crystal	space group	case	theory	result
ZrCr₂SiC₄	P3m1, No. 156	-	r²SCAN	mass density 4.884 g/cm³; mean nearest-neighbour distance 1.930 Å; cell parameter a 3.286 Å; c 9.869 Å; average Cr-site bond length (first coordination sphere) 1.908 Å
Sn4CdSe2Te3	R3m	-	HSE	mass density 6.339 g/cm³; mean nearest-neighbour distance 2.968 Å; cell parameter a 4.355 Å; c 53.97 Å; average of the 6 shortest interatomic distances from the Sn site 3.123 Å
Mo4IrPt2Ni	Amm2	-	r²SCAN	mass density 14.50 g/cm³; mean nearest-neighbour distance 2.720 Å; cell parameter a 4.456 Å; b 5.494 Å; c 9.586 Å; average of the 12 shortest interatomic distances from the Ir site 2.748 Å
Ru₅Ir₂Ni	R3̄m, No. 166	-	r²SCAN	mass density 14.23 g/cm³; mean nearest-neighbour distance 2.469 Å; cell parameter a 4.251 Å; c 21.22 Å; average of the 3 shortest interatomic distances from the Ir site 2.464 Å
Mn₂B₃	Cmcm, No. 63	spins antiparallel between neighbouring (001) planes	GGA-PBEsol	mass density 6.239 g/cm³; mean nearest-neighbour distance 1.889 Å
TiPd	P4/nmm	-	GGA-PBEsol	mass density 8.375 g/cm³; mean nearest-neighbour distance 2.595 Å; cell parameter a 3.206 Å; c 5.953 Å; average of the 12 shortest interatomic distances from the Pd site 2.838 Å
Cr₄CN	I4̄m2, No. 119	-	r²SCAN	mass density 6.733 g/cm³; mean nearest-neighbour distance 1.905 Å; cell parameter a 3.928 Å; c 7.479 Å; average of the 3 shortest interatomic distances from the Cr site 1.945 Å
BAlN₂	Pca2₁, No. 29	-	r²SCAN	mass density 3.479 g/cm³; mean nearest-neighbour distance 1.666 Å; cell parameter a 4.810 Å; b 5.879 Å; c 4.444 Å; average of the 4 shortest interatomic distances from the B site 1.602 Å
BaAl₂Mn₂O₈	P3̄, No. 147	-	r²SCAN	mass density 3.485 g/cm³; mean nearest-neighbour distance 1.830 Å; cell parameter a 5.354 Å; c 8.237 Å; average of the 4 shortest interatomic distances from the Mn site 1.773 Å
CsRbMgCrH₆	P3m1, No. 156	spins antiparallel between neighbouring (101̄1) planes	r²SCAN	mass density 2.964 g/cm³; mean nearest-neighbour distance 2.058 Å
Heusler MnCo₂Sb	Fm3̄m, No. 225	-	GGA-PBEsol	mass density 9.379 g/cm³; mean nearest-neighbour distance 2.568 Å; cell parameter a 5.931 Å; average of the 12 shortest interatomic distances from the Co site 2.701 Å
Sn₇C	Pmm2, No. 25	-	r²SCAN	mass density 5.913 g/cm³; mean nearest-neighbour distance 2.530 Å; cell parameter a 4.345 Å; b 8.799 Å; c 6.192 Å; average Sn-site bond length (first coordination sphere) 2.726 Å
MgTaRuCu	P4₂22, No. 93	-	r²SCAN	mass density 10.09 g/cm³; mean nearest-neighbour distance 2.640 Å; cell parameter a 6.196 Å; c 6.345 Å
HI3	P21/m	-	rev-vdW-DF2	mass density 4.367 g/cm³; mean nearest-neighbour distance 2.198 Å; cell parameter a 5.756 Å; b 4.360 Å; c 11.87 Å; conventional unit-cell parameter β 103.0 degrees
C₆H₁₂Te₂	P1̄, No. 2	-	HSE06+D3	mass density 2.380 g/cm³; mean nearest-neighbour distance 1.206 Å; cell parameter a 4.555 Å; b 10.14 Å; c 11.47 Å; average Te-site bond length (first coordination sphere) 2.061 Å
Zn₂Ge	Fm3̄m, No. 225	-	r²SCAN	mass density 6.370 g/cm³; mean nearest-neighbour distance 2.582 Å; cell parameter a 5.963 Å; average of the 4 shortest interatomic distances from the Zn site 2.582 Å